HISS run on In5NP3As [Cm, no. 8], (010) surface plane, 6.1 Å slab finished: electron affinity = 4.12 eV
EAM (force field) run on TaWMo2 [P4/mmm, no. 123], (110) surface plane, 4.5 Å slab finished: surface energy = 2.25 J/m²
r²SCAN+D3(BJ) run on ScAg2Zn [P4mm], (110) surface, 7.0 Å film finished: density of states within about 0.2 eV of the Fermi level = 0.616 states/eV per atom
DD-PBE0 run on MgVO3 [Cmcm, no. 63] finished: calculated band gap = 5.04 eV
HISS run on SrSc2In3 [P4/mmm, no. 123], neutral Sc-on-In antisite (13-fold site), calculated in a cell of 24 atoms finished: density of states within about 0.4 eV of the Fermi level = 0.620 states/eV per atom
PBEsol run on GST124 (GeSb2Te4) [R3m, no. 160], Ti substitutional on Ge, on 1 of 7 sublattice sites (remark: doubtful: the run may have ended in a false, metastable or unconverged electronic or spin state) finished: net spin moment of the cell = 0.000 μB, largest spin moment on one atom = 0.000 μB
HSE06 run on Sr3Al2Ge2, (010) surface slab, ~7 Å thick (remark: doubtful: this k-mesh is coarse for a metal) finished: work function = 3.26 eV
PBEsol run on La2Ni3Ga2 [P21/m] finished: density of states within about 0.4 eV of the Fermi level = 0.673 states/eV per atom
BLYP run on Mg2PdAl [P63/mmc, no. 194], (0001) surface plane, 17.2 Å slab finished: density of states within about 0.2 eV of the Fermi level = 0.325 states/eV per atom
MACE-MPA-0 (machine-learned potential) run on Ta3W3B4 [C2, no. 5], neutral vacancy on the B sublattice (site 2 of 3), 30-atom cell, chemical potentials of the pure elements finished: formation energy = 2.24 eV
PET-MAD-S 1.6 (machine-learned potential) run on Hf4ZnInC2 [P-6m2, no. 187] finished: formation energy = -0.76 eV per atom
r²SCAN run on Zr3Cr2N5 [C2/m], neutral Zr vacancy (site 2 of 2), 30-atom cell, from the pure elements finished: formation energy = 2.18 eV
vdW-DF-cx run on Hf4Co7Si6 [Im-3m, no. 229], Al substitutional on Co (6-fold site), on 1 of 14 sublattice sites finished: density of states within about 0.4 eV of the Fermi level = 0.580 states/eV per atom
PBEsol run on Mo5Pt4 [I4/mmm, no. 139] finished: density of states within about 0.4 eV of the Fermi level = 0.816 states/eV per atom
r²SCAN+rVV10 run on TiCo4Pt [F-43m, no. 216], neutral vacancy on the Pt sublattice, 24-atom cell, chemical potentials of the pure elements (remark: doubtful) finished: formation energy = 3.30 eV
LDA run on NaCl-type neptunium monotelluride, (110) surface plane, 12.9 Å slab finished: work function = 3.39 eV
PET-OMat-S (machine-learned potential) run on Ta3Cr [P4/mmm, no. 123], neutral Ta-on-Cr antisite, supercell of 32 atoms, under chromium-rich conditions finished: formation energy = 0.43 eV
HSE06 run on Ni4GeSi [P4mm, no. 99] finished: density of states within about 0.4 eV of the Fermi level = 0.179 states/eV per atom
PBEsol run on Ga2AlAs3 [Cc], (010) surface, 6.9 Å film finished: electron affinity = 3.88 eV
LDA run on BaAg6In6 [C2/m], neutral Ba-on-In antisite (site 3 of 3), 26-atom cell, from the pure elements (remark: doubtful: it includes the strain energy of another functional's geometry) finished: formation energy = 0.21 eV
EAM (force field) run on ZrNi5Al4 [P4/mmm, no. 123], (110) surface plane, 8.2 Å slab finished: surface energy = 1.28 J/m²
PBEsol run on Cu2HgSnS4 [Pmn21] finished: formation energy = -0.34 eV per atom
r²SCAN run on Ga5Al3As4Sb4 [Cm, no. 8], neutral vacancy on the Al sublattice (site 3 of 3), calculated in a cell of 32 atoms finished: mean outward shift of the defect site's first shell of neighbours = -0.156 Å, largest shift of a host atom = 0.334 Å
PBEsol run on La5NS4 [I4/mmm], (110) surface, 8.6 Å film finished: surface energy = 0.55 J/m²